Simulation summary

Compound	Functional	Remark	Result
a-Ti–Zr–O (24 at.% Ti, 9.3 at.% Zr and 66.7 at.% O)	r²SCAN	a learned potential made the glass	static relative permittivity ε$_r$ 26.7
amorphous B50Si50 oxynitride with 50% N	r²SCAN+rVV10	a learned potential made the glass	average cation coordination 3.49; average bond length 1.576 Å; formation energy -1.78 eV per atom
amorphous Ge44Te24S18Se14	r²SCAN	a learned potential made the glass	static relative permittivity ε$_r$ 19.3
a-AsSeS (atomic ratio As:Se:S = 60:6.8:33.2)	r²SCAN+D3	a learned potential made the glass	formation energy 0.0129 eV per atom
a-Sn–Mg–O (27.5 at.% Sn, 8.7 at.% Mg and 63.8 at.% O)	r²SCAN with HSE06's shift	a learned potential made the glass	calculated Tauc optical gap 2.59 eV; index of refraction (n) for 633 nm light 2.003
a-GaSe (atomic ratio Ga:Se = 23:77)	r²SCAN+rVV10	a learned potential made the glass	density (d) 4.510 g/cm3; modulus of elasticity in tension 20.4 GPa; average bond length 2.406 Å; formation energy -0.288 eV per atom
a-La–Zr–Si–O (19.8 at.% La, 14.3 at.% Zr, 2.6 at.% Si and 63.4 at.% O)	r²SCAN with HSE06's shift	a learned potential made the glass	calculated Tauc optical gap 5.31 eV; index of refraction (n) for 633 nm light 2.057
amorphous Si77Zr18B5 oxynitride with 26% N	r²SCAN	a learned potential made the glass	static relative permittivity ε$_r$ 6.93
amorphous Zn65Si15Al13Ga7 oxide	r²SCAN with HSE06's shift	a learned potential made the glass	index of refraction (n) for 633 nm light 1.829
a-GeTeSe (atomic ratio Ge:Te:Se = 20:45:35)	r²SCAN with HSE06's shift	a learned potential made the glass	index of refraction (n) for 1550 nm light 3.344
a-In–Ga–Zn–Sn–O (21.2 at.% In, 7.2 at.% Ga, 6 at.% Zn, 5.6 at.% Sn and 59.9 at.% O)	r²SCAN with HSE06's shift	a learned potential made the glass	index of refraction (n) for 633 nm light 2.080
amorphous Ge35Sb16Te49	r²SCAN	a learned potential made the glass	static relative permittivity ε$_r$ 37.3